DFT results

solid C12H27S3Sb (SMILES CC(C)(C)[S][Sb]([S]C(C)(C)C)[S]C(C)(C)C) (molecular crystal, space group P63, 2 formula units per primitive cell, an ordered model of a disordered crystal) was studied in r2SCAN+rVV10//rev-vdW-DF2 (remark: the same calculation in rev-vdW-DF2 missed its lab check on differences between like compounds; melting and decomposition are ignored), where its log10 of the vapor pressure in Pa at 25 °C equals -3.4, its log10 of the vapor pressure in Pa at 100 °C equals 0.8, its log10 of the vapor pressure in Pa at 150 °C equals 2.8, its log10 of the vapor pressure in Pa at 200 °C equals 4.3 and its temperature giving 1 Torr saturation vapor pressure over the solid equals 405 K.